Calculated properties

Formula & Symmetry & measured & Method & Remark & Result \\
\hline
L10 NiPd & - & - & PBEsol & - & largest atomic moment 0.80 μB; magnetisation 0.50 T; size of the spin polarisation at Fermi level 78 %; lead of parallel spins over the best other order 59 meV per magnetic atom \\
iron(III) tantalate & I4$_{1}$/a, no. 88 & FeTaO4 (P42/mnm): ordered moment 2.96 μB (for Fe, 77 K) & r²SCAN & - & largest atomic moment 3.74 μB; magnetisation 0.00 T; lead of parallel spins over the best other order -42 meV per magnetic atom \\
YCoTiI$_{7}$ & P$\bar{1}$, no. 2 & - & r2SCAN+U+rVV10 & the magnetic order is undecided & largest atomic moment 2.59 μB; magnetisation 0.03 T; lead of parallel spins over the best other order -22 meV per magnetic atom \\
Ti$_{4}$Al$_{2}$N & P$\bar{3}$m1, no. 164 & - & SCAN & the magnetic order is undecided & largest atomic moment 0.09 μB; magnetisation 0.04 T; size of the spin polarisation at Fermi level 13 %; lead of parallel spins over the best other order -2 meV per magnetic atom \\
MgFeSiO4 & Pnma & - & r2SCAN+U & - & largest atomic moment 3.46 μB; magnetisation 0.00 T; lead of parallel spins over the best other order -13 meV per magnetic atom \\
TbTm$_{4}$OsTe$_{4}$ & Cm, no. 8 & - & r2SCAN+rVV10 & 4f moments left out; the magnetic order is undecided & largest atomic moment 0.05 μB; magnetisation 0.04 T; size of the spin polarisation at Fermi level 11 % \\
Ti$_{2}$Mn$_{3}$Sb & P$\bar{3}$m1, no. 164 & - & r²SCAN & - & largest atomic moment 3.13 μB; magnetisation 0.74 T; size of the spin polarisation at Fermi level 62 % \\
La$_{6}$Cr$_{6}$O$_{17}$ & C2, no. 5 & - & r2SCAN+U & - & largest atomic moment 2.63 μB; magnetisation 0.00 T; lead of parallel spins over the best other order -127 meV per magnetic atom \\
CuGa3Cr8Se16 & P-4m2 & - & r²SCAN & - & largest atomic moment 3.09 μB; magnetisation 0.50 T; size of the spin polarisation at Fermi level 77 %; lead of parallel spins over the best other order 32 meV per magnetic atom \\
FeSiO$_{4}$ & Cmcm, no. 63 & - & r2SCAN+U & - & largest atomic moment 3.34 μB; magnetisation 0.74 T; size of the spin polarisation at Fermi level 93 %; lead of parallel spins over the best other order 7 meV per magnetic atom \\
Li$_{2}$CoP$_{4}$O$_{12}$ & Pnma, no. 62 & - & HSE06 & the magnetic order is undecided & largest atomic moment 2.64 μB; magnetisation 0.00 T; lead of parallel spins over the best other order -1 meV per magnetic atom \\
BaCo$_{8}$RuSi$_{4}$ & I4/mcm, no. 140 & - & r²SCAN & the magnetic order is undecided & largest atomic moment 1.66 μB; magnetisation 0.53 T; size of the spin polarisation at Fermi level 15 %; lead of parallel spins over the best other order 1 meV per magnetic atom \\